compound & space group & functional & volume [Å³/atom] \\
\hline
Ni8Fe3Co & Fmmm, #69 & PET-OMat-S (machine-learned potential) & 11.0 \\